Simulation summary

[DFT-PBEsol] ZrScRu2Co4C2 (I4/mmm): energy of mixing ΔE_mix (reference states: ScRuCo2C and ZrRuCo2C, both in space group P4/mmm) = -5.048 meV per atom, isotropic Poisson ratio (VRH) = 0.293, speed of sound (longitudinal, polycrystalline) = 6.947 km/s, S-wave velocity of the polycrystalline material = 3.760 km/s, Debye temperature ΘD from the average sound velocity = 551.5 K